First-principles data

When rhombohedral InAlAsSb (R3m, No. 160) (uniaxial strain ∥ [0001]: -1.5%) is calculated with PBE (remark: without LO-TO splitting), the ω_max(Γ) is 336 cm⁻¹.